First-principles data

* tetragonal LaAgSb2 (No. 129), (1 0 0) surface, d_slab = 6.6 Å: r2SCAN meta-GGA specific surface energy 1.0 J/m2